Calculated properties

| compound | space group | case | theory | result |
|---|---|---|---|---|
| Ti₂CO | P4/mmm | - | PBEsol | DOS within ~0.4 eV of EF 0.439 states/eV per atom; isotropic shear modulus μ (Hill approximation) 173.5 GPa; aggregate Young's modulus Y (VRH) 426.1 GPa; E_mix (ref. TiC and TiO, both Fm3̄m) -124.7 meV atom⁻¹; ν_VRH 0.228; polycrystalline longitudinal elastic wave velocity vl 9.616 km s⁻¹ |
| SnGe₅Si₈ | R3m | neutral Ge-on-Si antisite (GeSi) (site 1 of 8), calculated in a cell of 42 atoms | optB88-vdW | DOS within ~0.4 eV of EF 0.090 states/eV per atom |
| TiIr₂Co₃Al₂ | P4̄m2 | neutral vacancy on the Co sublattice (VCo) (8-fold site), calculated in a cell of 32 atoms | r2SCAN+rVV10 | DOS within ~0.4 eV of EF 0.422 states/eV per atom; spin polarisation near the Fermi level -15.99 %; total spin moment ms of the cell 15.1 μ_B; maximum atom-resolved spin moment 2.294 μ_B |
| Zr18Mo6PdRh11 | P-31m | - | r2SCAN+rVV10 | DOS within ~0.4 eV of EF 0.547 states/eV per atom |
| GaGe2Sb | I-42d | neutral Sb-on-Ga antisite, 32-atom cell | PBEsol | DOS within ~0.4 eV of EF 0.274 states/eV per atom |
| La9AlSn2 | P4/mmm | Sb substituting for Sn, 1 in 4 | r2SCAN+SOC | DOS within ~0.4 eV of EF 1.157 states/eV per atom |
| La2Pd4Ga3Si | C222 | Hg substituting for Ga (4-fold site), 1 in 9 | SCAN+rVV10 | DOS within ~0.4 eV of EF 0.525 states/eV per atom |
| Pt4Cd3Al | Fmmm | - | vdW-DF3-opt1 | DOS within ~0.4 eV of EF 0.262 states/eV per atom |
| RuCo₆ | R3̄m | Ni atom occupying a Ru lattice site (NiRu), 14.3% Ni-doped | PBEsol | DOS within ~0.4 eV of EF 1.258 states/eV per atom; spin polarisation near the Fermi level -41.41 %; total spin moment ms of the cell 64.71 μ_B; maximum atom-resolved spin moment 1.683 μ_B |
| Au₇Bi | Fm3̄m | Sb atom occupying a Bi lattice site (SbBi), substituted fraction x = 1/4 | HSE06 | DOS within ~0.4 eV of EF 0.266 states/eV per atom |
| ZrFeCo2 | C2/m | neutral Co-on-Fe antisite (site 1 of 2), 36-atom cell | BEEF-vdW | DOS within ~0.4 eV of EF 1.137 states/eV per atom; spin polarisation near the Fermi level -43.67 %; total spin moment ms of the cell 34.12 μ_B; maximum atom-resolved spin moment 2.359 μ_B |
| Zr₄CoP | P4/mcc | - | LDA | DOS within ~0.4 eV of EF 1.002 states/eV per atom |
| Ni₄Cu₃Al₇ | Amm2 | Zn atom occupying a Ni lattice site (ZnNi) (site 3 of 4), 25% Zn-doped | HSEsol | DOS within ~0.4 eV of EF 0.212 states/eV per atom |
| Ti₄CuBi₂ | C2/c | neutral Ti-on-Bi antisite (TiBi), calculated in a cell of 28 atoms | SOGGA | DOS within ~0.4 eV of EF 1.294 states/eV per atom |
| MnFe6Co | I4/mmm | neutral Co vacancy, 32-atom cell | PBEsol | DOS within ~0.4 eV of EF 1.130 states/eV per atom; spin polarisation near the Fermi level 30.91 %; total spin moment ms of the cell 61.77 μ_B; maximum atom-resolved spin moment 2.263 μ_B |
| Zr₄NiP | P4/mcc | Pt atom occupying a Ni lattice site (PtNi), 12.5% Pt-doped | HSEsol | DOS within ~0.4 eV of EF 0.648 states/eV per atom |